- Hf3TaSe8 (space group No. 10), sheet, thickness 1 layer: HSE06+D3(BJ) work function 5.02 eV
- BaY3Ru(001) surface (space group No. 51), slab thickness = 19.9 Å: DFT-r2SCAN work function 2.76 eV
- NiCuAl2 (space group Fm-3m), (110) surface, 10.3 Å film: DFT-PBEsol work function 4.69 eV
- NbGa(001) surface (space group No. 141), slab thickness = 4.9 Å: TM work function 3.97 eV
- Pd3Au4Cu(010) surface (space group No. 12), slab thickness = 6.0 Å: DFT-HSE06 work function 5.32 eV
- Nb8Co(100) surface (space group No. 139), slab thickness = 14.4 Å: DFT-HSE06 (remark: doubtful) work function 3.72 eV
- Ca3Mg4(0001) surface (space group No. 176), slab thickness = 8.2 Å: DFT-HSE06 work function 3.33 eV
- CeIrSb (space group Pnma), (010) surface, 4.5 Å film: DFT-PBEsol work function 2.98 eV
- Ti2MoGa2(101) surface (space group No. 127), slab thickness = 12.1 Å: DFT-HSE06 work function 3.95 eV
- Mn4FePtNi4(110) surface (space group No. 83), slab thickness = 14.1 Å: DFT-PBEsol work function 3.99 eV
- CoPt2(110) surface (space group No. 139), slab thickness = 5.7 Å: GAM work function 5.00 eV
- AgAl5 (space group P-3m1), (10-10) surface, 7.4 Å film: DFT-PBEsol work function 4.23 eV
- NaCrSe2(11-20) surface (space group No. 160), slab thickness = 5.6 Å: r2SCAN+rVV10 work function 4.46 eV
- Sn2HgBi2(001) surface (space group No. 2), slab thickness = 17.2 Å: OFR2 work function 4.03 eV
- Sc4Ir2Si, (0001) film, approximately 15 Å thick, indexed in the ordered unit cell, with Hf on the outermost Sc sites: DFT-PBEsol work function 3.02 eV
- orthorhombic tungsten diphosphide(100) surface, slab thickness = 6.3 Å: GAM work function 4.86 eV
- lead(II) selenide(10-10) surface (space group No. 194), slab thickness = 3.6 Å: DFT-r2SCAN work function 4.36 eV
- MgPd2(001) surface (space group No. 62), slab thickness = 4.1 Å: DFT-r2SCAN work function 4.00 eV
- In3GaAs2Sb2(100) surface (space group No. 12), slab thickness = 20.1 Å: DFT-r2SCAN work function 4.32 eV
- ThSi2-type YSi2 (space group I41/amd), (110) surface, 13.8 Å film: DFT-HSE06 work function 3.92 eV; vs measured: YSi2 (phase not stated): work function = 3.48 eV (thermionic emission)
- Ni4ZnO5, (001) film, parent-cubic {110} orientation, thickness of about 7 Å, with replacement of the outermost nickel by cobalt: DFT-PBEsol work function 4.16 eV
- ZrTaC2(100) surface (space group No. 129), slab thickness = 4.8 Å: MS1 work function 3.49 eV
- RuRh2Ga3(10-10) surface (space group No. 164), slab thickness = 7.3 Å: DFT-PBEsol work function 4.58 eV
- Ta7Ir6(10-11) surface (space group No. 166), slab thickness = 13.4 Å: vdW-DF3-opt1 work function 4.75 eV
- EuRh2Ge2(100) surface (space group No. 139), slab thickness = 8.2 Å: DFT-r2SCAN work function 4.00 eV
- MoNiCu(11-20) surface (space group No. 187), slab thickness = 10.2 Å: DFT-PBEsol work function 5.07 eV
- HfTi2Se, (110) film, about 10 Å thick (on the ordered crystal's own axes): mTASK work function 2.57 eV
- RuNi2Cu2Al5, (110) film, ≈8-Å-thick layer, indices in the ordered crystal's lattice basis: DFT-PBEsol work function 4.80 eV
- Pt2Si3(10-10) surface (space group No. 194), slab thickness = 10.1 Å: DFT-r2SCAN work function 4.97 eV
- ZnGa4Al5(110) surface (space group No. 10), slab thickness = 4.1 Å: DFT-HSE06 (remark: doubtful) work function 4.16 eV
- Ag8Cu, (100) film, parent-cubic {731} orientation, thickness of about 9 Å, with replacement of the outermost silver by gold: DFT-PBEsol work function 4.66 eV
- BaAg2Al, (11-20) film, approximately 11 Å thick, indexed in the ordered unit cell, with Au on the outermost Ag sites: BEEF-vdW work function 3.48 eV